When CsNa2LaCl6 (R3) is calculated with PET-OMAD-S (machine-learned potential), the bulk modulus is 15 GPa.

We ran r2SCAN meta-GGA on GaPSe4 (P-42c) and found that its calculated bandgap energy is 1.84 eV.

We ran DFT (PBEsol) on In4GaAsSb4 (Imm2) (+2.4% (001) biaxial strain, out-of-plane dimension fixed) and found that its wavenumber of the lowest-lying optical phonon at the Brillouin zone centre (negative if imaginary) is 35.30 cm^-1.

We ran r2SCAN meta-GGA on barium zinc oxide (BaZnO2) (P3121) (-1% axial strain in the [1-100] direction) and found that its strain energy per atom is 0.465 meV/atom and its tension-positive uniaxial stress is -0.903 GPa.